Calculated properties

r²SCAN predicts that stannous fluoride (No. 92) (+2% biaxial strain in the (110) plane, other dimensions held) (remark: doubtful: it includes the strain energy of another functional's geometry) has an E$_{strain}$ of 4.777 meV atom⁻¹.
PET-OMAD-S (machine-learned potential) gives TiTa (Cmmm) (-0.8% uniaxial strain along [100]) an E$_{strain}$ of 0.132 meV atom⁻¹ and a uniaxial tensile stress (negative in compression) of -0.298 GPa.
PET-MAD-S 1.6 (machine-learned potential) gives a 2D sheet of ordered Sb$_{2}$Se$_{0.5}$Te$_{2.5}$ (+2% biaxial strain in its plane) an E$_{strain}$ of 5.511 meV atom⁻¹ and a mean in-plane stress (σ$_{xx}$ + σ$_{yy}$)/2 (negative in compression) of 1.346 N/m.
CHGNet 0.3.0 (machine-learned potential) predicts that β-silicon nitride (No. 176) (+3.6% uniaxial strain along [1-100], other dimensions held) has an E$_{strain}$ of 13.74 meV atom⁻¹ and a uniaxial tensile stress (negative in compression) of 10.91 GPa.
GGA-PBE gives BaPI (Cc) (+0.8% biaxial strain in the (010) plane) an E$_{strain}$ of 0.609 meV atom⁻¹ and a half-trace of the in-plane stress tensor (compression negative) of 0.330 GPa.
MACE-MPA-0 (machine-learned potential) gives TiSiC$_{2}$ (No. 156) (-0.8% uniaxial strain along [1-100]) an E$_{strain}$ of 0.529 meV atom⁻¹ and a uniaxial tensile stress (negative in compression) of -1.756 GPa.
DFT-LDA predicts that HfSnGe2O8 (Cmm2) (+2.25% biaxial strain in the (001) plane) has an E$_{strain}$ of 11.72 meV atom⁻¹ and a half-trace of the in-plane stress tensor (compression negative) of 7.822 GPa.
GGA-PBE gives Sn2SSe (R-3m) (-2% biaxial strain in the (10-10) plane) an E$_{strain}$ of 5.660 meV atom⁻¹ and a half-trace of the in-plane stress tensor (compression negative) of -1.613 GPa.
DFT-LDA predicts that Bi2Te2Se (R-3m) (-3% biaxial strain in the (0001) plane) has an E$_{strain}$ of 13.87 meV atom⁻¹ and a half-trace of the in-plane stress tensor (compression negative) of -2.437 GPa.
PET-MAD-S 1.6 (machine-learned potential) predicts that Cs2LiScCl6 (R-3m) (+1.2% biaxial strain in the (10-10) plane) has an E$_{strain}$ of 1.012 meV atom⁻¹ and a half-trace of the in-plane stress tensor (compression negative) of 0.480 GPa.
PET-OMAD-S (machine-learned potential) gives Ge5Si11 (Pm) (+1% biaxial strain in the (010) plane) an E$_{strain}$ of 2.309 meV atom⁻¹ and a half-trace of the in-plane stress tensor (compression negative) of 1.734 GPa.
GGA-PBEsol gives ordered In$_{0.6}$Ga$_{0.4}$N (No. 8) (-0.75% uniaxial strain along [010]) an E$_{strain}$ of 0.461 meV atom⁻¹ and a uniaxial tensile stress (negative in compression) of -1.373 GPa.